{"formula": "Pt2B", "sg": "P63/mmc", "case": "(10-10) surface", "xc": "PET-MAD, on a structure that it relaxed and DFT didn't", "adsorption energy of atomic carbon with the structure optimized and evaluated by a machine-learning potential [eV]": 3.76, "CH3 adsorption energy from relaxation with a machine-learned potential [eV]": 0.32, "adsorption energy difference E_ads(C) − E_ads(CH3) from MLIP relaxations [eV]": 3.44}
{"formula": "YPt2", "sg": "P63/mmc", "case": "(10-12) surface", "xc": "PET-MAD, on a structure that it relaxed and DFT didn't", "adsorption energy of atomic carbon with the structure optimized and evaluated by a machine-learning potential [eV]": 2.65}
{"formula": "Pt2SbSn", "sg": "P-6m2", "case": "(10-10) slab", "xc": "PET-MAD, on a structure that it relaxed and DFT didn't", "adsorption energy of atomic carbon with the structure optimized and evaluated by a machine-learning potential [eV]": 3.93, "CH3 adsorption energy from relaxation with a machine-learned potential [eV]": 0.38, "adsorption energy difference E_ads(C) − E_ads(CH3) from MLIP relaxations [eV]": 3.56}
{"formula": "BLaPt3", "sg": "P4mm", "case": "(111) slab", "xc": "PET-MAD, on a structure that it relaxed and DFT didn't", "adsorption energy of atomic carbon with the structure optimized and evaluated by a machine-learning potential [eV]": 1.86, "CH3 adsorption energy from relaxation with a machine-learned potential [eV]": 0.24, "adsorption energy difference E_ads(C) − E_ads(CH3) from MLIP relaxations [eV]": 1.61}
{"formula": "AsPdS", "sg": "P2_13", "case": "(100) slab", "xc": "learned potential, on a structure that it relaxed and DFT didn't", "adsorption energy of atomic carbon with the structure optimized and evaluated by a machine-learning potential [eV]": 4.34, "CH3 adsorption energy from relaxation with a machine-learned potential [eV]": 0.16, "adsorption energy difference E_ads(C) − E_ads(CH3) from MLIP relaxations [eV]": 4.18}
{"formula": "GdCo2Ge2", "sg": "I4/mmm", "case": "(001) surface", "xc": "PET-MAD, on a structure that it relaxed and DFT didn't", "adsorption energy of atomic carbon with the structure optimized and evaluated by a machine-learning potential [eV]": 3.01, "CH3 adsorption energy from relaxation with a machine-learned potential [eV]": 0.26, "adsorption energy difference E_ads(C) − E_ads(CH3) from MLIP relaxations [eV]": 2.75}
{"formula": "Ge2Ir2La", "sg": "P4/nmm", "case": "(100) slab", "xc": "learned potential, on a structure that it relaxed and DFT didn't", "adsorption energy of atomic carbon with the structure optimized and evaluated by a machine-learning potential [eV]": 2.37, "CH3 adsorption energy from relaxation with a machine-learned potential [eV]": 0.12, "adsorption energy difference E_ads(C) − E_ads(CH3) from MLIP relaxations [eV]": 2.25}
{"formula": "GaIrY", "sg": "Pnma", "case": "(210) slab", "xc": "learned potential, on a structure that it relaxed and DFT didn't", "adsorption energy of atomic carbon with the structure optimized and evaluated by a machine-learning potential [eV]": 2.63, "adsorption energy of atomic oxygen with the structure optimized and evaluated by a machine-learning potential [eV]": -1.13, "MLIP adsorption energy difference (C minus O) at MLIP-optimized geometries [eV]": 3.76}
{"formula": "PdSbZr", "sg": "Pnma", "case": "(210) slab", "xc": "PET-MAD, on a structure that it relaxed and DFT didn't", "adsorption energy of atomic carbon with the structure optimized and evaluated by a machine-learning potential [eV]": 2.06, "CO adsorption energy from relaxation with a machine-learned potential [eV]": -1.36, "adsorption energy difference E_ads(C) − E_ads(CO) from MLIP relaxations [eV]": 3.42}
{"formula": "Bi2PPt6", "sg": "I4/mmm", "case": "(001) slab", "xc": "PET-MAD, on a structure that it relaxed and DFT didn't", "adsorption energy of atomic carbon with the structure optimized and evaluated by a machine-learning potential [eV]": 3.25, "CH3 adsorption energy from relaxation with a machine-learned potential [eV]": 0.58, "adsorption energy difference E_ads(C) − E_ads(CH3) from MLIP relaxations [eV]": 2.68}
{"formula": "MgPt2Zn", "sg": "P4/mmm", "case": "(102) slab", "xc": "PET-MAD, on a structure that it relaxed and DFT didn't", "adsorption energy of atomic carbon with the structure optimized and evaluated by a machine-learning potential [eV]": 3.15, "CH3 adsorption energy from relaxation with a machine-learned potential [eV]": 0.30, "adsorption energy difference E_ads(C) − E_ads(CH3) from MLIP relaxations [eV]": 2.84}
{"formula": "Cu4Sn2ThZr", "sg": "P-6m2", "case": "(11-20) slab", "xc": "PET-MAD, on a structure that it relaxed and DFT didn't", "adsorption energy of atomic carbon with the structure optimized and evaluated by a machine-learning potential [eV]": 1.24}